First-principles data

Task: estimate the M06-SX result for ordered In<sub>0.5</sub>Al<sub>0.5</sub>Cl<sub>3</sub> in C2, no. 5 (-0.5% biaxial strain in the (001) plane).
Answer: theoretical lowest direct band-gap energy E<sub>dir</sub> 5.853 eV

Q: What does DFT-r2SCAN give for hexagonal trilithium phosphide in P6<sub>3</sub>/mmc, no. 194 (at 9 GPa)?
A: The theoretical lowest direct band-gap energy E<sub>dir</sub> is 2.335 eV.